Simulation summary

[r2SCAN-D4//ωB97X-D3(BJ)] gas-phase dissociative electron attachment e⁻ + AlMe2(tBu) → AlMe2⁻ + tBu (remark: not checked against measurements): 0 K thermochemical limit for the reaction = 1.88 eV
[rev-vdW-DF2] SiMe3(NHSiMe3) adsorbed on TiN(111), with a full layer of O in the places of the next N, and H on one O in three, adsorbed without dissociation, 0.62/nm² (remark: not checked against measurements; an idealized termination): adsorbate binding energy Eb (more negative = stronger binding) = -0.94 eV
[r2SCAN-D4//ωB97X-D3(BJ)] gaseous MoF4Cl⁻, triplet, anion of: chlorotetrafluoromolybdenum (remark: the singlet is spin-contaminated, so the true gap is probably about twice this): singlet energy relative to the triplet (without ZPE) = 0.43 eV
[B2GP-PLYP-D3(BJ)//ωB97X-D3(BJ)] dissociative electron attachment to gas-phase HfCl2(NH2) yielding Cl⁻ and HfCl(NH2) (remark: not checked against measurements; the spin-orbit correction may lower a closed shell slightly too much): 0 K thermochemical limit for the reaction = 1.71 eV
[r2SCAN-D4//ωB97X-D3(BJ)] gas-phase ion-pair formation e⁻ + TaCl5(PMe3) → TaCl4(PMe3)⁺ + Cl⁻ + e⁻ (remark: not checked against measurements): 0 K thermochemical limit for the reaction = 6.55 eV
[rev-vdW-DF2] clean anatase TiO2(101) surface, ordered monolayer of the phosphonic acid C2H7O3P (R-PO(OH)2 → RPO3H* + H*, R = ethyl, H* on a surface anion) (remark: not checked against measurements; a small difference, which magnifies errors): incremental reaction energy per added molecule (2.58 → 3.45 nm⁻², negative if exothermic) = -2.2 eV
[r2SCAN on r2SCAN+rVV10 geometries] free-standing (100) slab of monoclinic (P21/c) ZrO2 with 6 cation layers, NH substituted for O on both faces, 2 per face per 28 Å² cell (remark: not checked against measurements): surface energy (mean of both faces, relative to the crystal and free NH3 and H2O at 0 K) = 2.8 J/m², energy with respect to the bulk monoclinic (P21/c) phase and isolated NH3 and H2O molecules at 0 K = 805.5 meV per cation, reaction energy relative to the bare film per O replaced by NH, with NH3 consumed and H2O released (negative if favorable) = 0.921 eV
[scalar-relativistic PBE0] an isolated pair of neutral Ca and W atoms, lowest electronic state found, spin-unrestricted (remark: unlike r2SCAN's): Nα − Nβ at R = 1.4 Å = 2, Nα − Nβ at R = 1.5 Å = 2, Nα − Nβ at R = 1.6 Å = 2, Nα − Nβ at R = 1.8 Å = 2
[r2SCAN on r2SCAN+rVV10 geometries] amorphous SiO2 with 2.1 OSiMe3 and 2.1 OH per nm², surface C atom (bonded to 3 H, and to Mo of the adsorbate; 1.0 Å below the adsorbate-free surface's top heavy atom) beside reacted MoF6 (split into CH3F5Mo (with CH3 from the slab, with no bond to the surface) and F (on Si)), areal coverage of 0.69 per square nanometer (remark: one small patch, and a learned potential made the glass; the surface is metastable, as it has a lower form; other products may be lower): initial-state Bader charge of C (no core hole) = -0.33 e, final-state partial charge on C from Bader analysis, including the charge of the core hole = -1.14 e
[HSE06 + Boltzmann transport with a constant mean free path] pyrite-type nickel diarsenide, r2SCAN-optimized geometry (remark: the same calculation in r2SCAN missed its lab check): low-field Hall coefficient R0 at T = 295 K = 22.4 ×10⁻¹⁰ m³/C
[B2GP-PLYP-D3(BJ)//ωB97X-D3(BJ)] gaseous Al(iBu)3, name: triisobutylaluminium (TIBA) (remark: not checked against measurements; the ion is at best metastable): adiabatic electron affinity Eea = 0.05 eV, VDE (anion) = 0.82 eV
[transition-state theory on HSE06-D3(BJ)//r2SCAN+rVV10] H-terminated Si(111) with one H per top-layer Si atom, etch step (*Si)2SiCl2 → the surface without it + SiCl2(g) (SiCl2 leaving; once the site has reacted with 1 HCl), 1.15 nm² slab cell (remark: r2SCAN+rVV10 missed its lab check on barriers; the products lie above the transition state; the saddle may be that of another motion): log10 of the rate coefficient for barrier crossing in s⁻¹ at 25 °C = -32.8, log10 of the rate coefficient for barrier crossing in s⁻¹ at 250 °C = -12.1, log10 of the rate coefficient for barrier crossing in s⁻¹ at 600 °C = -1.1
[HSE06 ΔSCF on r2SCAN+rVV10 geometries] amorphous Al2O3 bearing 7.2 OH groups per square nanometer, Cl atom (in HCl, which has no bond to the surface; bonded to H) of reacted PCl3 (split into Cl2P (on O) and HCl (with H from the slab, with no bond to the surface)), areal coverage of 0.90 per square nanometer (remark: its lab check passed, but had no case like this; one small patch, and a learned potential made the glass; the surface is metastable, as it has a lower form; other products may be lower): Cl 2p3/2 binding energy (referenced to the vacuum level of the adsorbate-free surface, calibrated to one measured line) = 206.07 eV
[r2SCAN-D4//ωB97X-D3(BJ)] gaseous AlMe2(NiPr2), name: (diisopropylamido)dimethylaluminium (remark: not checked against measurements): adiabatic IE = 6.96 eV
[r²SCAN] amorphous InGaZnO4, O atom (bonded to 2 In and 2 Ga; 3.04 Å from the defect) at an O vacancy holding one H (charge +1; as H on metal; the missing O was bonded to 2 In, 1 Ga and 1 Zn; nearest metals Ga at 2.0 Å, In at 2.3 Å, Zn at 2.3 Å, In at 2.4 Å and Zn at 3.3 Å) (remark: such values missed their lab check; a learned potential made the glass): NQCC C_Q for ¹⁷O = -2.63 MHz, ηQ = 0.44
[ωB97M-V/SMD//B3LYP-D4 with no outer waters] aqueous conversion of [MoO2(C6H7O7)(OH)] (distorted octahedral, singlet, ligand bound by 1 alcohol O and 2 carboxyl O, protonated at carboxyl O ×3) to [MoO(C6H6O7)(OH)2] (octahedral, singlet, ligand bound by 1 alcohol O and 2 carboxyl O, protonated at carboxyl O ×2), balanced by liquid water; ligand, in any protonation state: citrate (remark: not checked against measurements): change in standard Gibbs free energy at 25 °C = 10.8 kJ mol⁻¹
[DD-PBE0] single N-for-O substitution in amorphous-phase Ga2O3, for EF at the conduction band minimum and ½N2 and ½O2 reservoirs, at the oxygen site formerly bound to gallium at 1.84, 1.84 and 1.91 Å (remark: a learned potential made the glass; not checked against measurements, and a related check on crystals missed; a single hole may be bound too weakly; one site in one model; may include the glass's own relaxation): E_form, charge state 0 = 4.26 eV
[PBEsol ΔSCF on HSE06 geometries] HfO2/SiO2/Si(110), O atom (bonded to 2 Si at 1.62 to 1.65 Å with an angle of 139°; 3.3 Å from the defect's centre; 0.6 Å into the amorphous SiO2 from the Si/SiO2 interface at the channel's lower face) at a Si dangling bond (backed by three Si, a centre of the Pb family) (charge 0; spin moment 1 μB; 0.9 Å into the Si from the Si/SiO2 interface at the channel's lower face) in a stack (remark: atoms' shifts narrowly missed their lab check; one small model of the interface; the mean of any spin-split line): O 1s CLS vs. the average BE in the interior of the defect-free a-SiO2 layer atop the channel = -0.75 eV
[vdW-DF2] H2 adsorbate on a clean CoSi2(111) substrate ending in a Si/Co/Si trilayer, coverage 0.91 per nm², reacted: split into 2 × H (on Co and Si), 1 H-H bond opened (remark: not checked against measurements; other products may be lower): reactive adsorption energy relative to the gas-phase molecule (negative = exothermic) = -0.04 eV
[PBEsol ΔSCF on r2SCAN+rVV10 geometries] bare GaN(10-10), Si atom (in C3H9Si; bonded to 3 C, and to N of the surface) of the adsorbed product of the step SiMe3(NMe2) → SiMe3* + NMe2*, coverage 1.01 per nm² (remark: its lab check passed, but had no case like this; the product may have lower forms): Si 2p3/2 binding energy (referenced to the vacuum level of the adsorbate-free surface, calibrated to one measured line) = 105.46 eV
[r²SCAN] an O vacancy in amorphous In-Ga oxide (In:Ga = 1:5), 180-atom sample no. 6 (remark: a learned potential made the glass; not checked against measurements; corrected for the glass's own relaxation): macroscopic migration barrier, highest saddle on the easiest long-range path minus deepest-site energy, q = +2 = 1.95 eV
[ωB97M-V//ωB97X-D3(BJ)] gaseous AsCl, name: arsenic monochloride: weight of As-centered 4p orbitals in the relaxed anion's excess-electron orbital = 92 %, weight of Cl-centered 3p orbitals in the relaxed anion's excess-electron orbital = 6 %, root-mean-square radius of the excess electron's orbital at the optimized anion geometry = 1.8 Å
[optB86b-vdW on r2SCAN geometries] pentatitanium trisilicide (P6_3/mcm), vacancy-assisted gold migration, Ti-site substitutional–vacancy pair, vacancy also on the Ti site (remark: not checked against measurements): solute–vacancy binding enthalpy at 0 K (positive when the pair is bound) = 0.24 eV
[r2SCAN+rVV10] Pca2_1 Hf0.5Zr0.5O2 (011) slab in vacuum (6 cation layers), c-axis polarization, plane-by-plane Hf/Zr alternation, 1×2 surface supercell, 1 extra O²⁻ on the positive surface and as many missing from the negative surface per 75 Å² (remark: not checked against measurements): interlayer spacing between cation layers 1 and 2 (numbered from the positively polarized surface) = 1.476 Å, interlayer spacing between cation layers 2 and 3 (numbered from the positively polarized surface) = 1.883 Å, interlayer spacing between cation layers 3 and 4 (numbered from the positively polarized surface) = 1.730 Å, interlayer spacing between cation layers 4 and 5 (numbered from the positively polarized surface) = 1.998 Å, interlayer spacing between cation layers 5 and 6 (numbered from the positively polarized surface) = 1.483 Å
[ωB97M-V//ωB97X-D3(BJ)] gaseous In(allyl), name: (allyl)indium: weight of In-centered 5p orbitals in the relaxed anion's excess-electron orbital = 97 %, root-mean-square radius of the excess electron's orbital at the optimized anion geometry = 2.8 Å
[DFT-LDA] 3-layer MoSe2 with AbA BcB CaC stacking, stacking read from the bottom up, capitals denote anions, doped in a symmetric double-gate geometry, carrier temperature 300 K, ions clamped, steps taken as upper minus lower vacuum after extrapolating each to halfway between the outermost atomic planes (remark: the same calculation in r2SCAN+rVV10 missed its lab check): potential step at an n-type carrier density of 3×10¹³ cm⁻² = -67.7 mV
[transition-state theory on rev-vdW-DF2//r2SCAN+rVV10] Ru(0001) (clean surface), (1-ethyl-1,4-cyclohexadiene)(ethylbenzene)ruthenium adsorbed on a full inhibitor layer of acetylacetone (enol) (bound by Hacac → C5H7O2* + ½ H2; 2.5 per nm²), 1.57 nm² supercell, gas pressure 10 Pa (remark: not checked against measurements; with estimated vibrations): lg θeq for molecular adsorption at 250 °C, with no reactions considered = -7.3
[ωB97M-V//ωB97X-D3(BJ)] product complex of the gas-phase silylation Cu(hfac)(vtms) + SiH4 → Cu(SiH3)(vtms) + Hhfac, singlet; Hhfac: hexafluoroacetylacetone (enol), hfac: hexafluoroacetylacetonate, vtms: vinyltrimethylsilane, SiC5H12 (remark: not checked against measurements): H_rel (298 K, separated reactants as zero) = 109.9 kJ mol⁻¹
[r²SCAN] monoclinic HfO2 (P21/c), interstitial Ru, net spin 1 μB at charge +1 and 0 μB at charge 0 (remark: the host also self-traps holes; from an extrapolated curve; such barriers missed their lab check, and real ones can be far lower): height of the crossing point above the initial-state minimum in the configuration coordinate diagram, hole capture at q = 0 = 1.80 eV
[rev-vdW-DF2] the reaction Al(CH3)I* → Al(CH3)* + I* on Al-terminated γ-TiAl(110) (remark: this method missed its lab check): forward activation barrier from the adsorbed reactant = 0.01 eV
[optB88-vdW//rev-vdW-DF2] SiBr3CH3 adsorbed on Mo(110) (remark: the same calculation in rev-vdW-DF2 missed its lab check on binding energies): harmonic Gibbs free energy of adsorption at 10 Pa and 200 °C = 0.20 eV, harmonic Gibbs free energy of adsorption at 10 Pa and 300 °C = 0.45 eV, harmonic Gibbs free energy of adsorption at 10 Pa and 400 °C = 0.70 eV
[DFT-LDA] 3-layer stack of BN in Ab Bc Ca stacking, stacking read from the bottom up, capitals denote anions, doped in a symmetric double-gate geometry, carrier temperature 300 K, ions clamped, steps taken as upper minus lower vacuum after extrapolating each to halfway between the outermost atomic planes (remark: the same calculation in r2SCAN+rVV10 missed its lab check): electrostatic potential step Δφ at a 2D hole density of 3×10¹³ cm⁻² = 28.7 mV, electrostatic potential step Δφ at a 2D hole density of 1×10¹³ cm⁻² = 136.2 mV, electrostatic potential step Δφ at a 2D hole density of 0.3×10¹³ cm⁻² = 243.5 mV, electrostatic potential step Δφ in the undoped limit = 299.0 mV